With r²SCAN, we obtain for O<sub>i</sub> migration in Si<sub>2</sub>Ta [P6<sub>2</sub>22, no. 180] (at the highest-energy saddle point for 3D diffusion, O coordinated by 2 Si and 1 Ta) (remark: rough, from a coarse k-mesh) a V<sub>rel</sub> of 12.1 Å3.
Calculations on a defect pair of a fluorine-on-carbon substitution and a gallium-on-silicon substitution in 4H-CSi [P6<sub>3</sub>mc, no. 186] (lowest-energy configuration for each charge state) with r²SCAN (remark: not checked against measurements) yield a defect relaxation volume in charge state +2 at E<sub>F</sub> = E<sub>VBM</sub> of 7.4 Å3, a ΔV<sub>rel</sub> (q = +2, E<sub>F</sub> = E<sub>C</sub>) of 8.1 Å3, a slope of defect formation energy vs. (001) biaxial tensile strain, charge state +2, Fermi level at VBM of -234 meV/%, a lowest slope of formation energy vs. tensile strain among defect orientations, uniaxial stress along [100], charge +2, Fermi level at the valence band maximum of -96 meV/% and a max ∂E<sub>form</sub>/∂ε for [100] uniaxial stress, tension positive, maximum taken over orientations, charge state q = +2, ε<sub>F</sub> = VBM of -92 meV/%.
Calculations on a defect pair of a barium-on-hafnium substitution and a titanium-on-hafnium substitution in monoclinic HfO<sub>2</sub> [P2<sub>1</sub>/c, no. 14] (lowest-energy configuration for each charge state) with HSE (remark: not checked against measurements) yield a defect relaxation volume in charge state -3 at E<sub>F</sub> = E<sub>VBM</sub> of 20.8 Å3 and a ΔV<sub>rel</sub> (q = -3, E<sub>F</sub> = E<sub>C</sub>) of 20.7 Å3.
Calculations on a defect pair of a magnesium-on-aluminum substitution and a zirconium-on-aluminum substitution in α-Al<sub>2</sub>O<sub>3</sub> [R-3c, no. 167] (lowest-energy configuration for each charge state) with DD-r²SCAN (remark: not checked against measurements) yield a relaxation volume ΔV<sub>rel</sub> of the 0 charge state of 14.3 Å3, a dE_f/dε for biaxial strain in the (001) plane, tension positive, q = 0 of -423 meV/%, a minimum ∂E<sub>form</sub>/∂ε over orientations, uniaxial tension along [100] with lateral relaxation, charge state 0 of -160 meV/% and a dE_f/dε for uniaxial stress ∥ [100] (ε > 0 in tension, q = 0, max. over orientations) of -138 meV/%.
Calculations on a vacancy of Cd next to a vacancy of Cd in zinc-blende CdTe [F-43m] (in its lowest form at each charge) with DD-r²SCAN (remark: not checked against measurements) yield a defect relaxation volume in charge state -2 at E<sub>F</sub> = E<sub>VBM</sub> of -37.3 Å3, a ΔV<sub>rel</sub> (q = -2, E<sub>F</sub> = E<sub>C</sub>) of -64.2 Å3, a lowest (most negative or least positive) strain derivative of the formation energy among defect orientations, (001) biaxial tension, charge state -2, Fermi level at the valence band maximum of 39 meV/%, a max. slope of formation energy vs. (001) biaxial tensile strain across orientational variants of the defect, q = -2, E<sub>F</sub> = VBM of 115 meV/%, a lowest slope of formation energy vs. tensile strain among defect orientations, uniaxial stress along [110], charge -2, Fermi level at the valence band maximum of 17 meV/% and a max ∂E<sub>form</sub>/∂ε for [110] uniaxial stress, tension positive, maximum taken over orientations, charge state q = -2, ε<sub>F</sub> = VBM of 80 meV/%.
Calculations on Ar bound to a monovacancy in Pt [Fm-3m, no. 225] (Ar in 12-fold Pt coordination) with r²SCAN (remark: run without spin, though r2SCAN would give the crystal moments; rough, from a coarse k-mesh) yield a V<sub>rel</sub> of 6.7 Å3.
With HSE, we obtain for a defect pair of a fluorine-on-oxygen substitution and a zinc-on-tin substitution in rutile O<sub>2</sub>Sn [P4<sub>2</sub>/mnm, no. 136] (lowest-energy configuration for each charge state) (remark: not checked against measurements) a relaxation volume ΔV<sub>rel</sub> of the 0 charge state of 2.6 Å3.
Calculations on a defect pair of a carbon-on-oxygen substitution and an yttrium-on-hafnium substitution in HfO<sub>4</sub>Zr [Pc, no. 7] (ordered alloy, ground-state structure in each charge state) with HSE (remark: the pair may not be bound; not checked against measurements) yield a defect relaxation volume in charge state -2 at E<sub>F</sub> = E<sub>VBM</sub> of 13.5 Å3 and a ΔV<sub>rel</sub> (q = -2, E<sub>F</sub> = E<sub>C</sub>) of 10.0 Å3.
Calculations on a vacancy of Ge next to interstitial F in diamond-cubic Ge [Fd-3m] (in its lowest form at each charge) with r²SCAN yield a defect relaxation volume in charge state +1 at E<sub>F</sub> = E<sub>VBM</sub> of -1.2 Å3, a ΔV<sub>rel</sub> (q = +1, E<sub>F</sub> = E<sub>C</sub>) of 6.3 Å3, a lowest (most negative or least positive) strain derivative of the formation energy among defect orientations, (001) biaxial tension, charge state +1, Fermi level at the valence band maximum of -25 meV/%, a max. slope of formation energy vs. (001) biaxial tensile strain across orientational variants of the defect, q = +1, E<sub>F</sub> = VBM of 72 meV/%, a lowest slope of formation energy vs. tensile strain among defect orientations, uniaxial stress along [110], charge +1, Fermi level at the valence band maximum of -47 meV/% and a max ∂E<sub>form</sub>/∂ε for [110] uniaxial stress, tension positive, maximum taken over orientations, charge state q = +1, ε<sub>F</sub> = VBM of 80 meV/%.
With DD-r²SCAN, we obtain for Sc on Zr's site next to Sc on Zr's site in monoclinic ZrO2 [P21/c] (in its lowest form at each charge) (remark: not checked against measurements) a relaxation volume ΔV<sub>rel</sub> of the 0 charge state of -0.8 Å3, a dE_f/dε for biaxial strain in the (001) plane, tension positive, q = 0 of 4 meV/% and a strain derivative of the defect formation energy under uniaxial tension along [100], charge state 0 of -22 meV/%.
Calculations on Mg on Si's site next to interstitial K in α-quartz SiO2 [P3221] (in its lowest form at each charge) with DD-r²SCAN (remark: depends on the cell's size; not checked against measurements) yield a relaxation volume ΔV<sub>rel</sub> of the 0 charge state of 51.0 Å3.
Calculations on a platinum interstitial in rock salt MgO (lowest-energy structure on the migration pathway) with GGA-PBEsol (remark: not checked against measurements) yield a relaxation volume ΔV<sub>rel</sub> of the 0 charge state of 36.3 Å3.